| Compound | Case | Functional | Remark | log10(net TOF / s⁻¹) at 150 °C, without competing reactions | log10(net TOF / s⁻¹) at 250 °C, without competing reactions | log10(net TOF / s⁻¹) at 350 °C, without competing reactions |
|---|---|---|---|---|---|---|
| a-SiO2 with a surface OH coverage of 4.1 per nm² | reaction O-H* + Hf(NEtMe)4 → O-Hf(NEtMe)3* + HNEtMe (Hf(NEtMe)4 = tetrakis(ethylmethylamido)hafnium) at a full inhibitor layer of (dimethylamino)trimethylsilane (bound by SiMe3(NMe2) + H* → SiC3H9* + C2H7N; 2.8 per nm²), surface cell area 1.45 nm², p = 10 Pa | transition-state theory on HSE06-D3(BJ)//r2SCAN+rVV10 | not checked against measurements; an unconfirmed saddle; one patch of a glass that a learned potential made; the separated products may be too high; the slab has a lower form; with estimated vibrations | -23.8 | -20.8 | -18.7 |